Calculated properties

| formula | symmetry | method | result |
|---|---|---|---|
| Zn2Si2P2SbAs | P1, No. 1 | MACE-MPA-0 (machine-learned potential) | volume 22 Å³ per atom |
| Ca2OTe | P4/nmm | GGA-PBEsol | bulk modulus 57 GPa |